Computed values

[DD-RSH-CAM] bixbyite scandium oxide, Ca_Sc defect, on the 8a site with 6 O neighbours at a mean 2.12 Å (remark: this charge state isn't settled): nearest-neighbour Ca–O distance, charge state +3 = 2.19 Å, calcium displacement from the lattice site in the +3 charge state = 0.53 Å